Calculated properties

gaseous Ru(CO)3(thf) (name: tricarbonyl(tetrahydrofuran)ruthenium) was studied in ωB97M-V without VV10//ωB97X-D3(BJ) (remark: not checked against measurements), where its isotropic static electronic polarizability equals 20.3 Å³. Within ωB97M-V without VV10//ωB97X-D3(BJ), gaseous WSF2 (name: difluorosulfidotungsten) (remark: not checked against measurements) is found to have an isotropic static electronic polarizability of 9.21 Å³. gaseous GaH3(PMe3) (name: trihydrido(trimethylphosphine)gallium) was studied in ωB97M-V without VV10//ωB97X-D3(BJ) (remark: not checked against measurements), where its isotropic static electronic polarizability equals 15.2 Å³. gaseous TiCpCl2 (name: dichloro(cyclopentadienyl)titanium) was studied in ωB97M-V without VV10//ωB97X-D3(BJ) (remark: not checked against measurements), where its isotropic static electronic polarizability equals 16.6 Å³.